First-principles data

Within r²SCAN, YMn3O6 (space group No. 12) is found to have a calculated density of 5.05 g/cm^3, a ΔE vs. competing phases of 63 meV per atom and a cohesive energy Ec of 5.60 eV atom⁻¹.

Within r2SCAN+rVV10, TlScF4 (space group C2/c) is found to have a net spin moment of 0.00 μB per atom.

Within r²SCAN, BaSrZrO4 (space group No. 12) is found to have a calculated density of 5.56 g/cm^3, a ΔE vs. competing phases of 43 meV per atom and a cohesive energy Ec of 6.36 eV atom⁻¹.

Li2ZnGe3 (space group No. 156) was studied in r²SCAN, where its calculated density equals 4.83 g/cm^3, its ΔE vs. competing phases equals 38 meV per atom, its cohesive energy Ec equals 2.93 eV atom⁻¹ and its electronic density of states at the Fermi level N(EF) equals 0.16 per eV per atom.

Na3Fe6O10 (space group No. 8) was studied in r2SCAN+U (remark: the magnetic order is undecided), where its net spin moment equals 0.18 μB per atom.

EuRh3B2H2 (space group No. 65) was studied in r²SCAN, where its calculated density equals 9.22 g/cm^3, its ΔE vs. competing phases equals 184 meV per atom, its cohesive energy Ec equals 4.85 eV atom⁻¹ and its electronic density of states at the Fermi level N(EF) equals 0.37 per eV per atom.

CrPuO3 (space group No. 62) was studied in r2SCAN+U, where its largest site-resolved magnetic moment equals 4.40 Bohr magnetons, its spontaneous magnetization equals 0.00 T and its energy of the lowest non-ferromagnetic order relative to the ferromagnetic state equals -46 meV per magnetic atom.

YAuZn (space group Imm2) was studied in r²SCAN, where its shear modulus μ equals 23 GPa and its Young's modulus E equals 64 GPa.

Within GGA-PBE, LaPt2Si (space group No. 63) is found to have a net spin moment of 0.00 μB per atom.

CsYTa2O7 (space group P4/mmm) was studied in r²SCAN, where its volume equals 15.3 Å³/atom.

Within r²SCAN, SrB4O7 (space group C2) is found to have a net spin moment of 0.00 μB per atom.

Mg2TiO4 (space group No. 62) was studied in HSE, where its calculated minimum direct energy gap equals 6.34 eV, its calculated density equals 3.41 g/cm^3 and its ΔE vs. competing phases equals 64 meV per atom. Experimentally, Mg2TiO4 (Fd-3m) has a density of 3.52 g/cm³ (single crystal, synthetic octahedral crystals, specific gravity).

Within DD-r2SCANH with spin-orbit coupling, SrUO4 (space group R-3m) is found to have a calculated band gap Eg of 3.68 eV.

Within r²SCAN, MnBe3 (space group No. 194) is found to have a shear modulus μ of 55 GPa and a Young's modulus E of 144 GPa.

BaMnP2 (space group No. 44) was studied in r²SCAN, where its volume equals 23.3 Å³/atom.

Within HSE, BaAu2SnSe4 (space group No. 23) is found to have a calculated band gap Eg of 1.42 eV.

Ta3WC3 (space group No. 160) (compare: mixture) was studied in BEEF-vdW against the same mixture, where its reaction energy for formation from competing phases with the BEEF-vdW functional equals 27 meV per atom.

Li7Fe4O12 (space group P1) was studied in r2SCAN+U, where its heat of formation equals -1.74 eV atom⁻¹.

Within r²SCAN, Tl4PtS2Cl2 (space group No. 55) is found to have a B0 of 35 GPa.

ZnMnF4 (space group No. 65) was studied in r2SCAN+U, where its heat of formation equals -2.77 eV atom⁻¹.

Fe3Sb2 (space group No. 187) was studied in r²SCAN, where its heat of formation equals 0.19 eV atom⁻¹.

Sc5OsTl3 (space group P63/mcm) was studied in r²SCAN, where its volume equals 22.4 Å³/atom.

Li2Au2P2S6 (space group C2/m) was studied in HSE, where its calculated minimum direct energy gap equals 3.28 eV.

ZnMnWBr7 (space group No. 5) was studied in r2SCAN+U+rVV10, where its largest site-resolved magnetic moment equals 4.43 Bohr magnetons, its spontaneous magnetization equals 0.00 T and its energy of the lowest non-ferromagnetic order relative to the ferromagnetic state equals -134.9 meV per magnetic atom.

Within GGA-PBE, La2HSe2Cl (space group Ibam) is found to have a calculated density of 5.61 g/cm^3, a ΔE vs. competing phases of 110 meV per atom and a cohesive energy Ec of 4.67 eV atom⁻¹.

Ta3TeI7 (space group No. 156) was studied in vdW-DF-cx, where its heat of formation equals -0.46 eV atom⁻¹.

Within r2SCAN+rVV10, LaGeI (space group No. 164) is found to have a volume of 32.4 Å³/atom.

AgTaF6 (space group No. 132) was studied in HSE, where its calculated minimum direct energy gap equals 5.56 eV.

ReCoOs (space group No. 40) was studied in r²SCAN, where its heat of formation equals 0.01 eV atom⁻¹.

Within r2SCAN+rVV10, NiCoFe2Se8 (space group P2) is found to have a volume of 17.0 Å³/atom.

Within r²SCAN, LiFeCrOsO6 (space group No. 146) is found to have a calculated minimum direct energy gap of 1.17 eV.

MgV3O6 (space group R3) was studied in r2SCAN+rVV10, where its energy of the lowest non-ferromagnetic order relative to the ferromagnetic state equals 26 meV per magnetic atom.